tetragonal Cu<sub>9</sub>Al<sub>2</sub>Ge in P4/mmm, No. 123
functional: LDA
mean density of states in a window of roughly ±0.4 eV centred on E<sub>F</sub>: 0.296 states/eV per atom

tetragonal ditantalum silicide in I4/mcm, No. 140
functional: vdW-DF
mean density of states in a window of roughly ±0.4 eV centred on E<sub>F</sub>: 0.599 states/eV per atom

hexagonal V<sub>3</sub>Zn<sub>3</sub>Al in P6<sub>3</sub>/m, No. 176
functional: GAM
mean density of states in a window of roughly ±0.4 eV centred on E<sub>F</sub>: 0.713 states/eV per atom

trigonal Sn<sub>4</sub>S<sub>3</sub>SeTe<sub>4</sub> in P3m1, No. 156, V<sub>Te</sub><sup>×</sup> defect (site 1 of 4), 36-atom cell
functional: HSE06+D3(BJ)
remark: doubtful: the cells may differ in a second way, such as a distortion that only some of them made, so their differences needn't come from the stated change
mean density of states in a window of roughly ±0.4 eV centred on E<sub>F</sub>: 0.131 states/eV per atom

rhombohedral Y<sub>2</sub>InN in R-3m, No. 166, P<sub>N</sub> defect, 1 in 7
functional: PBEsol
mean density of states in a window of roughly ±0.4 eV centred on E<sub>F</sub>: 0.570 states/eV per atom

cubic PtGaGe in F-43m, No. 216, Cu<sub>Pt</sub> defect, 1 in 8
functional: BEEF-vdW
mean density of states in a window of roughly ±0.4 eV centred on E<sub>F</sub>: 0.335 states/eV per atom

trigonal hafnium diboride in P-3m1, No. 164
functional: PBEsol
mean density of states in a window of roughly ±0.4 eV centred on E<sub>F</sub>: 0.091 states/eV per atom

Mn3PtN in P-4m2
functional: HSE06
mean density of states in a window of roughly ±0.4 eV centred on E<sub>F</sub>: 0.224 states/eV per atom
maximum site-projected spin moment: 3.748 Bohr magnetons

iridium silver bismuth oxide (IrAgBi2O8) in P2/m, neutral Ir antisite on the Bi site, 24-atom supercell
functional: LDA
mean density of states in a window of roughly ±0.4 eV centred on E<sub>F</sub>: 0.528 states/eV per atom

orthorhombic CaMgNi<sub>2</sub>In<sub>4</sub> in Amm2, No. 38, Zr<sub>Ca</sub> defect, 1 in 4
functional: r²SCAN+rVV10
mean density of states in a window of roughly ±0.4 eV centred on E<sub>F</sub>: 0.421 states/eV per atom

Pt2S2SeTe in Cm
functional: vdW-DF2
mean density of states in a window of roughly ±0.4 eV centred on E<sub>F</sub>: 0.215 states/eV per atom

monoclinic Sc<sub>4</sub>CNSe<sub>2</sub> in P2/m, No. 10, V<sub>Sc</sub><sup>×</sup> defect (next to 2 C and 1 N), 32-atom cell
functional: r2SCAN
mean density of states in a window of roughly ±0.4 eV centred on E<sub>F</sub>: 0.162 states/eV per atom

YRuZn2 in I4/mmm
functional: rev-vdW-DF2
mean density of states in a window of roughly ±0.4 eV centred on E<sub>F</sub>: 0.374 states/eV per atom

tetragonal BaLaTi<sub>2</sub>O<sub>6</sub> in P4/mmm, No. 123, V<sub>Ti</sub><sup>×</sup> defect, 30-atom cell
functional: PBEsol
mean density of states in a window of roughly ±0.4 eV centred on E<sub>F</sub>: 0.405 states/eV per atom

karelianite (vanadium sesquioxide), Sb<sub>V</sub> defect, 1 in 16
functional: r²SCAN+rVV10
mean density of states in a window of roughly ±0.4 eV centred on E<sub>F</sub>: 0.432 states/eV per atom
spin polarization around the Fermi energy: 99.55 %
total magnetization of the cell: 30 Bohr magnetons
maximum site-projected spin moment: 1.719 Bohr magnetons

tetragonal Ta<sub>2</sub>Pd<sub>9</sub>Au in P4/mmm, No. 123
functional: PBEsol
mean density of states in a window of roughly ±0.4 eV centred on E<sub>F</sub>: 0.305 states/eV per atom